First-principles data

Compound	Space group	Case	Theory	Remark	Result
potassium lithium niobium oxide (KLiNb$_{2}$O$_{6}$)	#146	-	r²SCAN	-	m$_{e}$* 1.16 m_0
magnesium zinc oxide (MgZnO$_{2}$)	#8	-	LDA	-	ΔH$_{f}$ -2.2 eV atom⁻¹
AlB$_{7}$N$_{8}$	#8	-	PBE+D3(BJ)	doubtful	orientationally averaged effective hole mass (harmonic average) 1.045 m_0
Mn4GaAlB4	Cmmm	+2% biaxial strain in the (010) plane, other dimensions held	GGA-PBEsol	-	total magnetic moment per atom 0.2 μB/atom
cubic AlP	-	+2.4% (110) biaxial strain	SevenNet-l3i5+D3(BJ) (machine-learned potential)	-	lowest optical phonon frequency at Γ (imaginary shown as negative) 386.4 1/cm
PtAgCuAl	Pmmm	-0.5% uniaxial strain along [010]	r²SCAN	-	lattice parameter along the a axis 3.585 Å; cell length b 3.868 Å; unit-cell edge length c 4.154 Å; mass density 11.34 g cm⁻³; average distance from each atom to its closest neighbor 2.637 Å; shortest Cu nearest-neighbour distance 2.637 Å
indium aluminum oxide (InAlO$_{3}$)	#161	+2% strain along [1$\bar{1}$00], no Poisson relaxation	GGA-PBEsol	-	E(ε) − E(0) 4.404 meV/atom; applied uniaxial stress (σ > 0 for tension) 7.094 GPa
GeSnO$_{4}$	#65	-	MACE-MPA-0 (machine-learned potential)	-	average volume per atom 11 Å^3/atom
InBPAs	P3m1	-0.8% biaxial strain in the (10-10) plane	PET-OMAD-S (machine-learned potential)	-	E(ε) − E(0) 1.488 meV/atom; direction-averaged in-plane stress σ$_{ip}$ (positive for tension) -1.516 GPa
SnTeSeO8	P3m1	keeping the SnMoTeO8 lattice	GGA-PBE	doubtful	orientationally averaged effective hole mass (harmonic average) 5.159 m_0
GaAlAs2	Cm	-1% biaxial strain in the (001) plane	GFN1-xTB (tight binding)	-	average volume per atom 23 Å^3/atom
SrGeS$_{2}$	#26	-	rev-vdW-DF2	-	mass density 4.023 g cm⁻³; average distance from each atom to its closest neighbor 2.528 Å; lattice parameter along the a axis 4.086 Å; cell length b 4.099 Å; unit-cell edge length c 11.06 Å; average Sr-site bond length (8 nearest neighbors) 3.089 Å